{"formula": "rhombohedral CdInPt", "sg": "R-3m", "xc": "DFT (PBE)", "mass density [g/cc]": 10.39, "ΔE vs. competing phases [meV/atom]": 31, "cohesion energy [eV per atom]": 3.23, "N(EF) [per eV per atom]": 0.42}
{"formula": "spinel GeNi2O4", "xc": "r2SCAN+U", "mass density [g/cc]": 6.03, "ΔE vs. competing phases [meV/atom]": -49}
{"formula": "rutile F2Mg", "sg": "P4_2/mnm", "xc": "DFT (PBEsol)", "mass density [g/cc]": 3.14, "experiment": "density 3.148 g/cm³ (sellaite, artificial material)"}
{"formula": "tetragonal AlH4Li", "sg": "I-4", "xc": "r2SCAN meta-GGA", "mass density [g/cc]": 0.68, "ΔE vs. competing phases [meV/atom]": 42, "cohesion energy [eV per atom]": 2.60, "experiment": "AlH4Li (P21/c): cohesive energy 1472.7 kJ/mol (standard enthalpy of atomisation at 298 K); AlH4Li (phase not stated): density 0.917 g/cm³ (298 K, monoclinic)"}
{"formula": "Li4FeSb2", "sg": "Pma2", "xc": "r2SCAN meta-GGA", "mass density [g/cc]": 4.08, "ΔE vs. competing phases [meV/atom]": 84, "cohesion energy [eV per atom]": 2.78}
{"formula": "LiTiGeBO6", "sg": "P1", "xc": "r2SCAN meta-GGA", "mass density [g/cc]": 3.17, "cohesion energy [eV per atom]": 5.82}
{"formula": "rhombohedral B2Be", "sg": "R3m", "xc": "DFT (PBEsol)", "mass density [g/cc]": 2.28, "N(EF) [per eV per atom]": 0.04, "experiment": "B2Be (hexagonal, P6/mmm): density 2.42 g/cm³ (theoretical density)"}
{"formula": "hexagonal Ba4Br6O", "sg": "P6_3mc", "xc": "r2SCAN+rVV10", "mass density [g/cc]": 4.78, "ΔE vs. competing phases [meV/atom]": -35, "cohesion energy [eV per atom]": 4.55}
{"formula": "monoclinic C2N7Na5", "sg": "Cm", "xc": "r2SCAN+rVV10", "mass density [g/cc]": 2.09, "ΔE vs. competing phases [meV/atom]": 63, "cohesion energy [eV per atom]": 4.33}
{"formula": "hexagonal Ba2Hg2InSn", "sg": "P-6m2", "xc": "DFT (PBEsol)", "mass density [g/cc]": 7.92, "N(EF) [per eV per atom]": 0.80}
{"formula": "cubic MoTc", "sg": "Pm-3m", "xc": "r2SCAN meta-GGA", "mass density [g/cc]": 10.74, "ΔE vs. competing phases [meV/atom]": 71, "cohesion energy [eV per atom]": 5.88, "N(EF) [per eV per atom]": 1.12}
{"formula": "cubic AuCu3I4", "sg": "P-43m", "xc": "r2SCAN+D4", "mass density [g/cc]": 6.54, "ΔE vs. competing phases [meV/atom]": 102}
{"formula": "cubic BaBi4La3", "sg": "Pm-3m", "xc": "r2SCAN meta-GGA", "mass density [g/cc]": 7.45, "ΔE vs. competing phases [meV/atom]": 99, "cohesion energy [eV per atom]": 4.03, "N(EF) [per eV per atom]": 0.51}
{"formula": "hexagonal N2NbY", "sg": "P6_3/mmc", "xc": "r2SCAN meta-GGA", "mass density [g/cc]": 7.16, "ΔE vs. competing phases [meV/atom]": 0, "cohesion energy [eV per atom]": 6.68}
{"formula": "cubic O6Ra2SbY", "sg": "Fm-3m", "xc": "r2SCAN meta-GGA", "mass density [g/cc]": 8.14, "ΔE vs. competing phases [meV/atom]": -121, "cohesion energy [eV per atom]": 5.55}
{"formula": "orthorhombic GeLi2S4Sn", "sg": "Fmm2", "xc": "r2SCAN+rVV10", "mass density [g/cc]": 3.39, "ΔE vs. competing phases [meV/atom]": 29, "cohesion energy [eV per atom]": 3.76}